Simulation summary

| Formula | Symmetry | Functional | Remark | Result |
|---|---|---|---|---|
| ordered In$_{0.5}$Ga$_{0.5}$Se | Pmn2$_1$ | PBE+D3 | doubtful: it includes the strain energy of another functional's geometry | enthalpy of formation -0.57 eV atom⁻¹ |
| Mg5HgSTe2Se3 | Cm | MACE-MPA-0 (machine-learned potential) | - | G$_{VRH}$ 15.33 GPa; VRH Young's modulus 40.89 GPa; largest normal-mode wavenumber at the simulation cell's Brillouin-zone center 296.1 cm^-1; excess enthalpy over a mechanical mixture of Cm Mg$_5$HgSTe$_5$ and Cm Mg$_5$HgSSe$_5$ 17.93 meV atom⁻¹ |